* Y in place of Al paired with O in place of N at the 180° domain wall on (10-10) in wurtzite AlN, the zigzag inversion boundary IDB*, charge +1, defect at (0.333, 0.667, 0) and (0.333, 0.667, -0.5) of the non-polar parent's cell, one defect per 93 Å² of wall: PBEsol on r²SCAN+rVV10 geometries (remark: not checked against measurements; uncorrected for its images' field, which can attract the wall) binding energy to the wall (positive if they attract) 0.013 eV, size of its energy difference between the two domains 0.374 eV
* Pb-site K dopant at a head-to-tail 90° domain wall on the (101) plane of tetragonal PbTiO3, charge state -1, defect at fractional coordinates (0, 0, 0) of the nonpolar parent cell, one defect per 89 Å² of domain wall: HSE06 on r²SCAN+rVV10 geometries (remark: not checked against measurements; the periodic cell distorts the wall's potential step; uncorrected for its images' field, which can attract the wall) binding energy to the wall (positive if they attract) 0.075 eV, size of its energy difference between the two domains 0.005 eV
* Gd in place of Ga at the 180° domain wall on (10-10) in wurtzite GaN, the zigzag inversion boundary IDB*, charge 0, one defect per 99 Å² of wall: PBEsol on r²SCAN+rVV10 geometries (remark: not checked against measurements) binding energy to the wall (positive if they attract) 0.120 eV, size of its energy difference between the two domains 0.000 eV
* Zr substituting for Hf at the 180° domain wall on (010) in ferroelectric orthorhombic (Pca2_1) HfO2, with the tetragonal pattern kept and the polar layers in register, at +1% biaxial strain across the polar axis, charge 0, defect at (0, 0, 0) of the non-polar parent's cell, one defect per 53 Å² of wall: LDA on r²SCAN+rVV10 geometries (remark: not checked against measurements) binding energy to the wall (positive if they attract) 0.025 eV, size of its energy difference between the two domains 0.000 eV
* Al_Hf–V_O complex at the head-to-tail 90° (011) domain wall in orthorhombic Pca21 Hf0.5Zr0.5O2, a twin that exchanges b and c, by the operation (a,c,b), cations ordered in planes that alternate along a, charge +1, defect at (0, 0, 0) and (0.25, -0.25, -0.25) of the non-polar parent's cell, 3-fold O site, one defect per 75 Å² of wall: r²SCAN on r²SCAN+rVV10 geometries (remark: not checked against measurements; the periodic cell distorts the wall's potential step; the wall slides freely from some places; uncorrected for its images' field, which can attract the wall) binding energy to the wall (positive if they attract) 0.775 eV
* Be dopant on the Al sublattice at the (10-10)-plane 180° domain wall in wurtzite AlN, zigzag IDB* wall, defect charge q = -1, A_wall = 185 Å² per defect: r²SCAN on r²SCAN+rVV10 geometries (remark: not checked against measurements; uncorrected for its images' field, which can attract the wall) binding energy to the wall (positive if they attract) 0.161 eV, size of its energy difference between the two domains 0.000 eV
* Zn dopant on the Ga sublattice at the (10-10)-plane 180° domain wall in wurtzite GaN, zigzag IDB* wall, defect charge q = -1, A_wall = 99 Å² per defect: HSE06 on r²SCAN+rVV10 geometries (remark: not checked against measurements; uncorrected for its images' field, which can attract the wall) binding energy to the wall (positive if they attract) 0.063 eV, size of its energy difference between the two domains 0.000 eV
* Nb in place of Ti at the 180° domain wall on (100) in tetragonal PbTiO3, with a and b clamped to SrTiO3, charge +1, defect at (0.5, 0.5, 0.5) of the non-polar parent's cell, one defect per 65 Å² of wall: LDA on r²SCAN+rVV10 geometries (remark: not checked against measurements; uncorrected for its images' field, which can attract the wall) binding energy to the wall (positive if they attract) 0.028 eV, size of its energy difference between the two domains 0.002 eV